Calculated properties

With a collision-limit estimate on ωB97M(2)//PBE0-D3(BJ), we obtain for the gas-phase reaction Mg(Me-amd)2 → Mg(Me-amd) + Me-amd (Me-amd: N,N'-dimethylacetamidinato) (remark: not checked against measurements) an upper-bound log10 k(p→∞) at 200 °C, with k in s⁻¹ of -26.4, an upper-bound log10 k(p→∞) at 300 °C, with k in s⁻¹ of -18.1 and an upper-bound log10 k(p→∞) at 400 °C, with k in s⁻¹ of -12.3.
Calculations on the gas-phase reaction [In(NMe2)3]2 → 2 In(NMe2)3 with a collision-limit estimate on ωB97M-V//PBE0-D3(BJ) (remark: not checked against measurements) yield an upper-bound log10 k(p→∞) at 200 °C, with k in s⁻¹ of -2.5, an upper-bound log10 k(p→∞) at 300 °C, with k in s⁻¹ of 1.4 and an upper-bound log10 k(p→∞) at 400 °C, with k in s⁻¹ of 4.0.
Calculations on the gas-phase reaction MgCpMe → MgCp + Me with a collision-limit estimate on ωB97M-V//PBE0-D3(BJ) (remark: not checked against measurements) yield an upper-bound log10 k(p→∞) at 200 °C, with k in s⁻¹ of -14.1, an upper-bound log10 k(p→∞) at 300 °C, with k in s⁻¹ of -8.6 and an upper-bound log10 k(p→∞) at 400 °C, with k in s⁻¹ of -4.7.
Calculations on the gas-phase reaction Ge(OAc)2 → Ge(OAc) + OAc with a collision-limit estimate on ωB97M-V//PBE0-D3(BJ) (remark: not checked against measurements) yield an upper-bound log10 k(p→∞) at 200 °C, with k in s⁻¹ of -26.4, an upper-bound log10 k(p→∞) at 300 °C, with k in s⁻¹ of -18.4 and an upper-bound log10 k(p→∞) at 400 °C, with k in s⁻¹ of -12.9.
With a collision-limit estimate on PBE0-D3(BJ), we obtain for the gas-phase reaction Hf(SiH3)(OMe)3 → Hf(OMe)3 + SiH3 (remark: not checked against measurements) an upper-bound log10 k(p→∞) at 200 °C, with k in s⁻¹ of -11.3, an upper-bound log10 k(p→∞) at 300 °C, with k in s⁻¹ of -6.0 and an upper-bound log10 k(p→∞) at 400 °C, with k in s⁻¹ of -2.3.
Calculations on the gas-phase reaction LaCp2(NEtMe) → LaCp2 + NEtMe with a collision-limit estimate on CCSD(T)//PBE0-D3(BJ) (remark: not checked against measurements; a large T1 diagnostic) yield an upper-bound log10 k(p→∞) at 200 °C, with k in s⁻¹ of -17.9, an upper-bound log10 k(p→∞) at 300 °C, with k in s⁻¹ of -11.2 and an upper-bound log10 k(p→∞) at 400 °C, with k in s⁻¹ of -6.5.
With a collision-limit estimate on PBE0-D3(BJ), we obtain for the gas-phase reaction MoCl3(NMe2)2 → MoCl3(NMe2) + NMe2 (remark: not checked against measurements) an upper-bound log10 k(p→∞) at 200 °C, with k in s⁻¹ of -0.6 and an upper-bound log10 k(p→∞) at 300 °C, with k in s⁻¹ of 2.8.
Calculations on the gas-phase reaction Ru(CO)4(PH3) → Ru(CO)4 + PH3 with a collision-limit estimate on ωB97M-V//PBE0-D3(BJ) (remark: not checked against measurements) yield an upper-bound log10 k(p→∞) at 200 °C, with k in s⁻¹ of 4.8, an upper-bound log10 k(p→∞) at 300 °C, with k in s⁻¹ of 7.0 and an upper-bound log10 k(p→∞) at 400 °C, with k in s⁻¹ of 8.7.
With a collision-limit estimate on CCSD(T)//PBE0-D3(BJ), we obtain for the gas-phase reaction TaF5(NH3) → TaF5 + NH3 (remark: not checked against measurements) an upper-bound log10 k(p→∞) at 200 °C, with k in s⁻¹ of 2.4, an upper-bound log10 k(p→∞) at 300 °C, with k in s⁻¹ of 4.9 and an upper-bound log10 k(p→∞) at 400 °C, with k in s⁻¹ of 6.6.
Calculations on the gas-phase reaction Ir(Me-amd)(chd) → Ir(chd) + Me-amd (Me-amd: N,N'-dimethylacetamidinato, chd: 1,3-cyclohexadiene) with a collision-limit estimate on CCSD(T)//PBE0-D3(BJ) (remark: not checked against measurements; the program warned about an electronic state) yield an upper-bound log10 k(p→∞) at 200 °C, with k in s⁻¹ of -32.4, an upper-bound log10 k(p→∞) at 300 °C, with k in s⁻¹ of -23.1 and an upper-bound log10 k(p→∞) at 400 °C, with k in s⁻¹ of -16.6.
With a collision-limit estimate on ωB97M-V//PBE0-D3(BJ), we obtain for the gas-phase reaction WMeF5 → WF5 + Me (remark: not checked against measurements) an upper-bound log10 k(p→∞) at 200 °C, with k in s⁻¹ of -2.1 and an upper-bound log10 k(p→∞) at 300 °C, with k in s⁻¹ of 1.5.
Calculations on the gas-phase reaction InCl2(OAc) → InCl2 + OAc with a collision-limit estimate on CCSD(T)//PBE0-D3(BJ) (remark: not checked against measurements; the program warned about an electronic state) yield an upper-bound log10 k(p→∞) at 200 °C, with k in s⁻¹ of -24.6, an upper-bound log10 k(p→∞) at 300 °C, with k in s⁻¹ of -16.9 and an upper-bound log10 k(p→∞) at 400 °C, with k in s⁻¹ of -11.4.
Calculations on the gas-phase reaction AlMeCl2(CO) → AlMeCl2 + CO with a collision-limit estimate on r2SCAN-D4//PBE0-D3(BJ) (remark: not checked against measurements) yield an upper-bound log10 k(p→∞) at 200 °C, with k in s⁻¹ of 12.4.
With a collision-limit estimate on ωB97M-V//PBE0-D3(BJ), we obtain for the gas-phase reaction [B(SiH3)3]2 → 2 B(SiH3)3 (remark: not checked against measurements) an upper-bound log10 k(p→∞) at 200 °C, with k in s⁻¹ of -4.5, an upper-bound log10 k(p→∞) at 300 °C, with k in s⁻¹ of -0.3 and an upper-bound log10 k(p→∞) at 400 °C, with k in s⁻¹ of 2.7.
With a collision-limit estimate on r2SCAN-D4//PBE0-D3(BJ), we obtain for the gas-phase reaction Pt(C5Me5)2 → Pt(C5Me5) + C5Me5 (remark: not checked against measurements) an upper-bound log10 k(p→∞) at 200 °C, with k in s⁻¹ of -12.1, an upper-bound log10 k(p→∞) at 300 °C, with k in s⁻¹ of -6.4 and an upper-bound log10 k(p→∞) at 400 °C, with k in s⁻¹ of -2.3.
Calculations on the gas-phase reaction Ti(NH2)(OMe)3 → Ti(OMe)3 + NH2 with a collision-limit estimate on ωB97M-V//PBE0-D3(BJ) (remark: not checked against measurements) yield an upper-bound log10 k(p→∞) at 200 °C, with k in s⁻¹ of -17.0, an upper-bound log10 k(p→∞) at 300 °C, with k in s⁻¹ of -10.8 and an upper-bound log10 k(p→∞) at 400 °C, with k in s⁻¹ of -6.5.
Calculations on the gas-phase reaction LaCp2F → LaCp2 + F with a collision-limit estimate on ωB97M(2)//PBE0-D3(BJ) (remark: not checked against measurements) yield an upper-bound log10 k(p→∞) at 200 °C, with k in s⁻¹ of -54.4, an upper-bound log10 k(p→∞) at 300 °C, with k in s⁻¹ of -41.9 and an upper-bound log10 k(p→∞) at 400 °C, with k in s⁻¹ of -33.2.
Calculations on the gas-phase reaction Zr(OMe)4(NMe3) → Zr(OMe)4 + NMe3 with a collision-limit estimate on PBE0-D3(BJ) (remark: not checked against measurements) yield an upper-bound log10 k(p→∞) at 200 °C, with k in s⁻¹ of 10.9, an upper-bound log10 k(p→∞) at 300 °C, with k in s⁻¹ of 12.1 and an upper-bound log10 k(p→∞) at 400 °C, with k in s⁻¹ of 12.9.
Calculations on the gas-phase reaction NbCl5(NCMe) → NbCl5 + MeCN (NCMe: acetonitrile) with a collision-limit estimate on ωB97M(2)//PBE0-D3(BJ) (remark: not checked against measurements) yield an upper-bound log10 k(p→∞) at 200 °C, with k in s⁻¹ of 9.3, an upper-bound log10 k(p→∞) at 300 °C, with k in s⁻¹ of 10.7 and an upper-bound log10 k(p→∞) at 400 °C, with k in s⁻¹ of 11.7.
Calculations on the gas-phase reaction LaCp2(SMe) → LaCp2 + SMe with a collision-limit estimate on r2SCAN-D4//PBE0-D3(BJ) (remark: not checked against measurements) yield an upper-bound log10 k(p→∞) at 200 °C, with k in s⁻¹ of -19.9, an upper-bound log10 k(p→∞) at 300 °C, with k in s⁻¹ of -13.1 and an upper-bound log10 k(p→∞) at 400 °C, with k in s⁻¹ of -8.3.
Calculations on the gas-phase reaction Pt(CO)3(PF3) → Pt(CO)2(PF3) + CO with a collision-limit estimate on ωB97M(2)//PBE0-D3(BJ) (remark: not checked against measurements) yield an upper-bound log10 k(p→∞) at 200 °C, with k in s⁻¹ of 10.4 and an upper-bound log10 k(p→∞) at 300 °C, with k in s⁻¹ of 11.8.
With a collision-limit estimate on ωB97M-V//PBE0-D3(BJ), we obtain for the gas-phase reaction InCl2(Me-amd) → InCl2 + Me-amd (Me-amd: N,N'-dimethylacetamidinato) (remark: not checked against measurements) an upper-bound log10 k(p→∞) at 200 °C, with k in s⁻¹ of -17.7, an upper-bound log10 k(p→∞) at 300 °C, with k in s⁻¹ of -11.1 and an upper-bound log10 k(p→∞) at 400 °C, with k in s⁻¹ of -6.4.
Calculations on the gas-phase reaction Co(MeCp)(cod) → Co(cod) + MeCp (cod: 1,5-cyclooctadiene) with a collision-limit estimate on CCSD(T)//PBE0-D3(BJ) (remark: not checked against measurements; the program warned about an electronic state) yield an upper-bound log10 k(p→∞) at 200 °C, with k in s⁻¹ of -26.5, an upper-bound log10 k(p→∞) at 300 °C, with k in s⁻¹ of -18.1 and an upper-bound log10 k(p→∞) at 400 °C, with k in s⁻¹ of -12.2.
Calculations on the gas-phase reaction InMe2(OtBu) → InMe(OtBu) + Me with a collision-limit estimate on r2SCAN-D4//PBE0-D3(BJ) (remark: not checked against measurements) yield an upper-bound log10 k(p→∞) at 300 °C, with k in s⁻¹ of -2.3 and an upper-bound log10 k(p→∞) at 400 °C, with k in s⁻¹ of 0.7.